Computed values

formula & case & functional & remark & result \\
\hline
osmium-doped 2H-MoSe2 (P63/mmc) at a doping level of 6.7×10²⁰ atoms/cm³ (4.17% Mo-site substitution) & layered bulk, q = 0 dopants in a periodic supercell, cell fixed at the host r2SCAN+rVV10 lattice, dopant site mm2, spin-orbit coupling not included & LAK on r²SCAN+rVV10 geometries & not checked against measurements; another form is close in energy, and other methods may prefer it & conduction valley energy at k = K + 0.25(H − K) relative to the CBM in the undoped host 0.172 eV; Δ(E_valley − E_CBM) on doping for the conduction valley at fraction 0.25 from K toward H 0.035 eV; depth of the K hole valley below the top of the valence band in the undoped host 0.315 eV; change on doping in the depth of the valence valley at K below the valence band edge -0.025 eV \\
antimony-doped 2H-WS2 (P63/mmc) at a doping level of 7.7×10²⁰ atoms/cm³ (2.08% S-site substitution) & ordered uncharged dopants in a bulk layered crystal, r2SCAN+rVV10-optimized lattice of the undoped material, spin-orbit effects ignored & LAK on r²SCAN+rVV10 geometries & not checked against measurements & conduction valley energy at k = K + 0.25(H − K) relative to the CBM in the undoped host 0.163 eV; Δ(E_valley − E_CBM) on doping for the conduction valley at fraction 0.25 from K toward H 0.055 eV \\
2H-WSe2 (P63/mmc) with C on 2.08% of the Se sites (6.7×10²⁰ cm⁻³) & bulk layered crystal, periodic array of neutral dopants, at the undoped r2SCAN+rVV10 lattice, no spin-orbit coupling & TASK on r²SCAN+rVV10 geometries & not checked against measurements & conduction valley energy at k = K + 0.25(H − K) relative to the CBM in the undoped host 0.097 eV; Δ(E_valley − E_CBM) on doping for the conduction valley at fraction 0.25 from K toward H -0.099 eV; depth of the K hole valley below the top of the valence band in the undoped host 0.222 eV \\